DFT results

Calculations on the reaction W(CH3C(CH2)(CH3)N)((CH3)3CN)(N(CH3)2)2* → W((CH3)3CN)(N(CH3)2)2* + CH3C(CH2)(CH3)N* on W(110) with harmonic transition-state theory on r2SCAN+rVV10//rev-vdW-DF2 (remark: the same calculation in rev-vdW-DF2 missed its lab check on barriers; no saddle, as the path falls straight to the products) yield a base-10 logarithm of the forward reaction rate constant in s⁻¹ at 200 °C of 11.0, a base-10 logarithm of the forward reaction rate constant in s⁻¹ at 300 °C of 11.3, a base-10 logarithm of the forward reaction rate constant in s⁻¹ at 400 °C of 11.6 and a common logarithm of the rate constant of the back reaction in s⁻¹ per site, at 300 °C and unit coverages of -3.8.

Calculations on loss of a C atom from CH3C(C)CHC(C)CH3* to the Ru(0001) surface, leaving CH3C(C)CHCCH3* + C* with harmonic transition-state theory on optB88-vdW//rev-vdW-DF2 (remark: the same calculation in rev-vdW-DF2 missed its lab check on barriers) yield a base-10 logarithm of the forward reaction rate constant in s⁻¹ at 200 °C of -3.5, a base-10 logarithm of the forward reaction rate constant in s⁻¹ at 300 °C of -0.6, a base-10 logarithm of the forward reaction rate constant in s⁻¹ at 400 °C of 1.4 and a common logarithm of the rate constant of the back reaction in s⁻¹ per site, at 300 °C and unit coverages of 3.7.

With harmonic transition-state theory on rev-vdW-DF2, we obtain for the dissociation of adsorbed Cu(CH3NC(CH3)NCH2) into adsorbed Cu and adsorbed CH3NC(CH3)NCH2 on Al-terminated θ-CuAl2(001) (remark: this method missed its lab check on barriers; no saddle, as the path falls straight to the products) a base-10 logarithm of the forward reaction rate constant in s⁻¹ at 200 °C of 10.2, a base-10 logarithm of the forward reaction rate constant in s⁻¹ at 300 °C of 10.5 and a base-10 logarithm of the forward reaction rate constant in s⁻¹ at 400 °C of 10.7.

Calculations on the reaction C2H4* + O* → CH2CH* + OH* on the Mo(110) surface with harmonic transition-state theory on optB88-vdW//rev-vdW-DF2 (remark: the same calculation in rev-vdW-DF2 missed its lab check on barriers) yield a log10 of the forward rate coefficient in s⁻¹ per surface site at 200 °C, for unit coverages of the reactants of -1.6, a log10 of the forward rate coefficient in s⁻¹ per surface site at 300 °C, for unit coverages of the reactants of 1.0, a log10 of the forward rate coefficient in s⁻¹ per surface site at 400 °C, for unit coverages of the reactants of 2.8 and a common logarithm of the rate constant of the back reaction in s⁻¹ per site, at 300 °C and unit coverages of 6.5.

Calculations on SiCl3CH2CHCH2* → CH2CHCH2* + SiCl3* on Si-terminated RhSi(011) (MnP type, lattice parameters b < a < c) with harmonic transition-state theory on rev-vdW-DF2 (remark: this method missed its lab check on barriers) yield a base-10 logarithm of the forward reaction rate constant in s⁻¹ at 200 °C of 0.7, a base-10 logarithm of the forward reaction rate constant in s⁻¹ at 300 °C of 3.0, a base-10 logarithm of the forward reaction rate constant in s⁻¹ at 400 °C of 4.7, a common logarithm of the rate constant of the back reaction in s⁻¹ per site, at 300 °C and unit coverages of -4.9 and a log10 γ at 300 °C, γ = reaction probability per gas-surface collision of -7.1.

With harmonic transition-state theory on r2SCAN+rVV10//rev-vdW-DF2, we obtain for SiCl3CH2CHCH2_ad → SiCl2CH2CHCH2_ad + Cl_ad on IrSi (011) (Si-terminated, axes b < a < c) (remark: the same calculation in rev-vdW-DF2 missed its lab check on barriers) a base-10 logarithm of the forward reaction rate constant in s⁻¹ at 200 °C of 4.3, a base-10 logarithm of the forward reaction rate constant in s⁻¹ at 300 °C of 5.6, a base-10 logarithm of the forward reaction rate constant in s⁻¹ at 400 °C of 6.6, a common logarithm of the rate constant of the back reaction in s⁻¹ per site, at 300 °C and unit coverages of -9.6 and a log10 γ at 300 °C, γ = reaction probability per gas-surface collision of -0.3.

With harmonic transition-state theory on r2SCAN+rVV10//rev-vdW-DF2, we obtain for CH2NH2* → CHNH2* + H* on Hf/N-terminated HfN(100) (remark: the same calculation in rev-vdW-DF2 missed its lab check on barriers; the program warned about an electronic state) a base-10 logarithm of the forward reaction rate constant in s⁻¹ at 200 °C of -2.6, a base-10 logarithm of the forward reaction rate constant in s⁻¹ at 300 °C of 0.3, a base-10 logarithm of the forward reaction rate constant in s⁻¹ at 400 °C of 2.3 and a common logarithm of the rate constant of the back reaction in s⁻¹ per site, at 300 °C and unit coverages of 6.9.

Calculations on the reaction AlH(N(CH3)3)* → AlH* + N(CH3)3* on Ir(111) with harmonic transition-state theory on r2SCAN+rVV10//rev-vdW-DF2 (remark: the same calculation in rev-vdW-DF2 missed its lab check on barriers; a bond is so stretched that an adsorbate may be little more than its pieces; the barrier may be far too high, as the path may not begin at the reactant's lowest pose) yield a base-10 logarithm of the forward reaction rate constant in s⁻¹ at 200 °C of -3.5, a base-10 logarithm of the forward reaction rate constant in s⁻¹ at 300 °C of -0.5 and a base-10 logarithm of the forward reaction rate constant in s⁻¹ at 400 °C of 1.6.

With harmonic transition-state theory on optB88-vdW//rev-vdW-DF2, we obtain for the reaction cyclo[CCH(O)CHCHCHCH]* + O* → cyclo[CCCH(O)CHCHCH]* + OH* on Rh(211) (remark: the same calculation in rev-vdW-DF2 missed its lab check on barriers) a log10 of the forward rate coefficient in s⁻¹ per surface site at 200 °C, for unit coverages of the reactants of 2.5, a log10 of the forward rate coefficient in s⁻¹ per surface site at 300 °C, for unit coverages of the reactants of 4.4, a log10 of the forward rate coefficient in s⁻¹ per surface site at 400 °C, for unit coverages of the reactants of 5.8 and a common logarithm of the rate constant of the back reaction in s⁻¹ per site, at 300 °C and unit coverages of 2.5.

Calculations on N2H4* → NH2NH* + H* on N/Ti-terminated TiN(100) with harmonic transition-state theory on r2SCAN+rVV10//rev-vdW-DF2 (remark: the same calculation in rev-vdW-DF2 missed its lab check on barriers) yield a base-10 logarithm of the forward reaction rate constant in s⁻¹ at 200 °C of 6.7, a base-10 logarithm of the forward reaction rate constant in s⁻¹ at 300 °C of 7.7, a base-10 logarithm of the forward reaction rate constant in s⁻¹ at 400 °C of 8.4, a common logarithm of the rate constant of the back reaction in s⁻¹ per site, at 300 °C and unit coverages of 7.2 and a log10 γ at 300 °C, γ = reaction probability per gas-surface collision of -0.1.

Calculations on the reaction CH3O* + NH3* → CH3OH* + NH2* on N-terminated ε-TaN(10-11) with harmonic transition-state theory on rev-vdW-DF2 (remark: this method missed its lab check on barriers) yield a log10 of the forward rate coefficient in s⁻¹ per surface site at 200 °C, for unit coverages of the reactants of -1.2, a log10 of the forward rate coefficient in s⁻¹ per surface site at 300 °C, for unit coverages of the reactants of 1.1, a log10 of the forward rate coefficient in s⁻¹ per surface site at 400 °C, for unit coverages of the reactants of 2.8 and a common logarithm of the rate constant of the back reaction in s⁻¹ per site, at 300 °C and unit coverages of 6.3.

With harmonic transition-state theory on RPBE//rev-vdW-DF2, we obtain for dissociation of adsorbed SiH3Br into SiH3* and Br* on Si-terminated Mo5Si3(110) (remark: the barrier may be too low, as DFT didn't follow the whole path; it probably has a faster way to split) a base-10 logarithm of the forward reaction rate constant in s⁻¹ at 200 °C of 5.3, a base-10 logarithm of the forward reaction rate constant in s⁻¹ at 300 °C of 6.6, a base-10 logarithm of the forward reaction rate constant in s⁻¹ at 400 °C of 7.5, a common logarithm of the rate constant of the back reaction in s⁻¹ per site, at 300 °C and unit coverages of -0.9 and a log10 γ at 300 °C, γ = reaction probability per gas-surface collision of -5.4.

With harmonic transition-state theory on optB88-vdW//rev-vdW-DF2, we obtain for the reaction CNC(CH3)(O)NC* → CNC(CH3)NC* + O* on Ni(111) (remark: the same calculation in rev-vdW-DF2 missed its lab check on barriers) a base-10 logarithm of the forward reaction rate constant in s⁻¹ at 200 °C of 10.7, a base-10 logarithm of the forward reaction rate constant in s⁻¹ at 300 °C of 11.0, a base-10 logarithm of the forward reaction rate constant in s⁻¹ at 400 °C of 11.2 and a common logarithm of the rate constant of the back reaction in s⁻¹ per site, at 300 °C and unit coverages of -1.2.

With harmonic transition-state theory on RPBE//rev-vdW-DF2, we obtain for breakdown of Co(CO)2 already adsorbed on Co/Si-terminated CoSi2(110) into Co(CO)* and CO* (remark: no saddle was found on the path) a base-10 logarithm of the forward reaction rate constant in s⁻¹ at 200 °C of 11.1, a base-10 logarithm of the forward reaction rate constant in s⁻¹ at 300 °C of 11.6, a base-10 logarithm of the forward reaction rate constant in s⁻¹ at 400 °C of 11.9 and a common logarithm of the rate constant of the back reaction in s⁻¹ per site, at 300 °C and unit coverages of -0.1.

Calculations on the reaction TiF* + H* → Ti* + HF* on Si/Ti-terminated C54-TiSi2(131) (axes a < b < c) with harmonic transition-state theory on RPBE//rev-vdW-DF2 (remark: only an estimate, as no saddle converged) yield a log10 of the forward rate coefficient in s⁻¹ per surface site at 200 °C, for unit coverages of the reactants of -6.6, a log10 of the forward rate coefficient in s⁻¹ per surface site at 300 °C, for unit coverages of the reactants of -3.0, a log10 of the forward rate coefficient in s⁻¹ per surface site at 400 °C, for unit coverages of the reactants of -0.6 and a common logarithm of the rate constant of the back reaction in s⁻¹ per site, at 300 °C and unit coverages of 13.1.

With harmonic transition-state theory on RPBE//rev-vdW-DF2, we obtain for the reaction Si2H6* → 2 SiH3* on Ni-terminated δ-Ni2Si(100) (axes b < a < c) (remark: an earlier saddle may be higher; it probably has a faster way to split) a base-10 logarithm of the forward reaction rate constant in s⁻¹ at 200 °C of 4.2, a base-10 logarithm of the forward reaction rate constant in s⁻¹ at 300 °C of 5.9, a base-10 logarithm of the forward reaction rate constant in s⁻¹ at 400 °C of 7.1, a common logarithm of the rate constant of the back reaction in s⁻¹ per site, at 300 °C and unit coverages of 0.9 and a log10 γ at 300 °C, γ = reaction probability per gas-surface collision of 0.0.